DFT results

Calculations on intermetallic Sc6NiPt3Cu6 (space group P-6, No. 174) (under 3 GPa pressure) with r2SCAN meta-GGA yield a change in volume of -2.474 %.
With r2SCAN meta-GGA, we obtain for intermetallic Sc3NiZn2 (space group P-3m1, No. 164) (under 9 GPa pressure) a change in volume of -7.914 %.
With GGA-PBEsol, we obtain for barium strontium ruthenium sulfide (Ba2SrRuS6) (space group I4/m, No. 87) (under 4.5 GPa pressure) a change in volume of -6.073 %.
Calculations on Co4GePtSi4V2 (space group I4mm, No. 107) (under 2.5 GPa pressure) with r2SCAN meta-GGA yield a change in volume of -1.102 %.
With r2SCAN meta-GGA, we obtain for Hf2Zr2C3O (space group R-3m) (at 5 GPa) a change in volume of -2.103 %.
With r2SCAN meta-GGA, we obtain for barium nickel chloride (BaNiCl6) (space group R-3m, No. 166) (under 1 GPa pressure) a change in volume of -3.511 %.
With GGA-PBEsol, we obtain for intermetallic Rh2Co3 (space group I4/mmm, No. 139) (under 4 GPa pressure) a change in volume of -1.574 %.
With r²SCAN+D3(BJ), we obtain for TaS2 (space group R-3m) (at 4 GPa) a change in volume of -6.738 %.
With GGA-PBEsol, we obtain for cobalt copper oxide (CoCuO4) (space group I41md, No. 109) (under 12 GPa pressure) a change in volume of -5.035 %.
With r2SCAN meta-GGA, we obtain for intermetallic Ta7Ni (space group I4/mmm, No. 139) (under 3 GPa pressure) a change in volume of -1.411 %.
With rev-vdW-DF2, we obtain for F3P (space group P63, No. 173) (under 2 GPa pressure) a change in volume of -19.00 %.
With r2SCAN meta-GGA, we obtain for intermetallic Zr2MnZn (space group P4/mmm, No. 123) (under 7.5 GPa pressure) a change in volume of -4.917 %.
Calculations on intermetallic Co5PdNi2 (space group R3m, No. 160) (under 5 GPa pressure) with GGA-PBEsol yield a change in volume of -2.015 %.
With GGA-PBEsol, we obtain for intermetallic Pt3Ni4Cu (space group I4/mmm, No. 139) (under 15 GPa pressure) a change in volume of -5.616 %.
Calculations on γ-glycine (C2H5NO2) (space group P31) (at 4 GPa) with HSE06+D3 yield a change in volume of -9.947 %.
With r2SCAN meta-GGA, we obtain for vanadium titanium carbide (V4TiC5) (space group R-3m, No. 166) (under 6 GPa pressure) a change in volume of -1.851 %.